Formula & Symmetry & Case & Functional & Remark & Result \\
\hline
a single W adatom on two layers of pseudomorphic Pd on Mo(110) & - & - & RPBE & not checked against measurements; the adatom is metastable, as it's lower once it enters or rearranges the surface; it may sink or react before it hops; the adatom is partly embedded, or the surface buckles under it; the added element's arrangement is assumed & hopping diffusion barrier in the easiest direction 0.556 eV \\
reaction SiH3N(CH3)2* → N(CH3)2* + SiH3* on Si-terminated IrSi(011) (axes b < a < c) precovered with 7.6 Cl per nm² & - & in-plane cell area 1.57 nm² & r2SCAN+rVV10//rev-vdW-DF2 & the same calculation in rev-vdW-DF2 missed its lab check on clean surfaces' barriers; the layer rearranges into a higher form than its reference, and a lower one may exist & energy of the transition state relative to the gas-phase reactant 1.55 eV \\
Rh interstitial in a-Ti37Al27C36 & - & relaxation started from the biggest holes in the network, averaged over sites & RPBE on r2SCAN geometries & the same calculation in r2SCAN missed its lab check; a learned potential made the glass; other atoms move most in some hops; some hops don't start from their lowest state; single hops understate the barrier to diffusion & solution energy at the easiest hop's saddle (against bulk Rh) -0.55 eV \\
Ge(110) surface with each topmost Ge atom bonded to one H atom & - & etch step (*Ge)GeF3 + H2O(g) → *GeH + GeF3(OH)(g) (H2O breaking the last Ge-Ge back bond; once the site has reacted with 2 HF), simulation cell of 1.36 nm² & r2SCAN+rVV10 & may include the relief of strain in an etched pit; other bonds change too & length of the new Ge-H bond in the product 1.54 Å \\
gaseous RhH(EtCp)(PH2)(CO) & - & - & ωB97X-D3(BJ) & - & dipole moment 3.02 D \\
EtOH adsorbed on bare tetragonal SrTiO3(001), TiO2-ended & - & molecular adsorption, coverage 0.83 nm⁻² & ωB97M-V//r2SCAN+rVV10 & the real surface's reconstruction is left out & adsorption energy (negative if bound) -1.27 eV \\
ZrHfO4 & Pc & Y atom occupying a Zr lattice site adjacent to a H interstitial, spin-polarized, total moment 0 μB at charge state 0 and 1 μB at charge state -1 & DD-r2SCAN & one charge is never the lowest (negative U); the host also self-traps holes; such values missed their lab check & vertical emission energy if radiative (hole capture at charge -1) 4.55 eV \\
NH3-promoted aqueous hydrolysis of Si(OH)3-H at the Si-H bond & - & 3 additional explicit water molecules, 1 M etchant, associative pathway, not the lowest path found & r2SCAN-D4/SMD//B3LYP-D4 & this method missed its lab check & Gibbs energy barrier at 25 °C (largest rise from the reactants or any minimum reached first) 59.4 kJ/mol \\
the reaction Pt(MeCp)(CH3)3* → Pt(cyclo[C(CH2)CHCHCHCH])(CH3)3* + H* on Pt(111) & - & - & RPBE//rev-vdW-DF2 & - & energy of the transition state relative to the gas-phase reactant 1.22 eV \\
F absorbed interstitially just under the Al-terminated NiAl(100) surface & - & adsorbate density 4.5 F nm⁻² (3/cell), lowest-energy subsurface position of the weakest-bound atom for depths down to 2.15 Å, remaining adsorbates on the surface & rev-vdW-DF2 & this method missed its lab check on pure metals; metastable, as a structure with another adatom moved lies lower; reference state: metastable, as a structure with another adatom moved lies lower & energy relative to F on the surface 3.62 eV \\
hydroxylated α-Al2O3(0001) with a bridging OH density of 15.3 nm⁻² & - & band of the bend of OH bonded to two Al (the highest in wavenumber of 4 such; one mode per cell) at the reacting site after the step O-H* + Si(nPr)Cl3 → O-Si(nPr)Cl2* + HCl, in-plane cell area of 1.4 nm² & r2SCAN+rVV10 & such values missed their lab check in r2SCAN+rVV10; the product may have lower forms & harmonic wavenumber 1085 cm-1; harmonic wavenumber with D in place of H 797 cm-1 \\
first intermediate in the aqueous cleavage of the B-N bond of B(NH2)2-NHB(NH2)2 (a cluster model of boron nitride) by HF with H3O⁺ & - & 3 further explicit waters, etchant at 1 mol/L, its parts already together, associative path; at this point: adduct & B3LYP-D4/C-PCM & - & B-N distance (bond to the leaving group) 1.508 Å; B-F distance (new bond) 1.452 Å; angle between the new bond and the bond to the leaving group 110 degrees \\
amorphous Ga-Zn oxide (Ga:Zn = 1:5) & - & O atom (neighbours Zn at 1.96 Å (which has 4 O), Zn at 1.96 Å (4 O), Zn at 2.01 Å (4 O), Zn at 2.02 Å (4 O)), defect-free, quenched sample 7 & r2SCAN ΔSCF & not checked against measurements; a learned potential made the glass & core-level O 1s binding-energy shift (relative to its element's mean in the defect-free film) -0.54 eV \\
wurtzite AlN & - & Be atom occupying an Al lattice site adjacent to a Ti atom occupying an Al lattice site, charge -1, spin 1/2, about Cs symmetry, nucleus: Al with 4 N at 1.87 to 1.92 Å, 3.26 Å from the atom with the most spin, mean of 2 alike & PBEsol on HSE06 geometries & - & net spin on the atom (in its Voronoi cell) 0.009 electrons \\
interstitial O atom in the vicinity of the a-Al2O3/a-InGaZn4O7 interface & - & 6.4 Å from interface 2 in a-InGaZn4O7, bonded to 3 In for q = 0 and to 3 In for q = -2 & r2SCAN & one site in one model; includes a wider rearrangement of the stack; the defect moves or rebonds away from this site; not converged with the cell's size; its depth differs with its charge; the same calculation in HSE06 missed its lab check & effective correlation energy U (charge -1) -0.27 eV \\
ZB GaAs & - & F interstitial, defect charge +1, carrier-phonon scattering not included & r2SCAN + T-matrix and Boltzmann transport & this method missed its lab check on dopants that give free carriers; the defect's scattering is probably a little low; rough, as an atom is too loosely held to be harmonic; its structure depends on the supercell's size & threshold defect concentration (lowering the lattice thermal conductivity at 300 K by 10%) 9.3e+18 cm⁻³; threshold defect concentration (lowering the lattice thermal conductivity at 300 K by 50%) 1.4e+20 cm⁻³ \\